[HSE06 on r2SCAN geometries] low-density a-InGaZnO4 model with ρ = 5.53 g·cm⁻³, O atom (bonded to 2 Ga and 1 Zn at 1.83 to 1.92 Å), defect-free, melt-quenched sample 2 (remark: such values missed their lab check; a learned potential made the glass): ¹⁷O quadrupolar coupling constant C_Q = 6.15 MHz